## pristine monoclinic ZrO$_2$($\bar{1}$11), surface Zr atom (bonded to 6 O, and to Cl of the adsorbate; 1.4 Å below the adsorbate-free surface's top heavy atom) beside intact adsorbed Cl2, surface coverage 0.75 nm⁻²
PBEsol ΔSCF on r²SCAN+rVV10 geometries results
remark: its lab check passed, but had no case like this; at best metastable, as a reacted form is lower; less sure for a transition metal in a compound
ΔE$_B$(Zr 3d5/2) relative to the substrate line: -0.01 eV